Simulation summary

[GGA-PBE] lithium hydride [Fm-3m], -2% biaxial strain in the (111) plane: energy relative to the unstrained cell = 2.281 meV/atom, mean in-plane stress, positive in tension = -2.386 GPa
[GGA-PBEsol] TiGeO4 [P21/c], -4.5% uniaxial strain along [100]: energy relative to the unstrained cell = 15.01 meV/atom, uniaxial stress, positive in tension = -10.37 GPa